Simulation summary

* PbZnSn2Se4 in C2/m: DFT-PBEsol mean distance from the Zn site to its 6 nearest neighbours 2.714 Å
* Mg2Zn4TeSSe4 in C2/m: DFT (r2SCAN) mean distance from the Zn site to its 6 nearest neighbours 2.696 Å
* ZnSnSe in P3m1, on the lattice of HgSnSe: DFT (r2SCAN) mean distance from the Zn site to its 6 nearest neighbours 3.159 Å
* ZnPb2SnTe4 in P2/m: DFT (r2SCAN) mean distance from the Zn site to its 6 nearest neighbours 2.992 Å
* NbZnI4 in C2/m: r2SCAN+D3(BJ) mean distance from the Zn site to its 6 nearest neighbours 2.877 Å
* Ba3SrZn2S6 in Cm: DFT (r2SCAN) mean distance from the Zn site to its 6 nearest neighbours 2.775 Å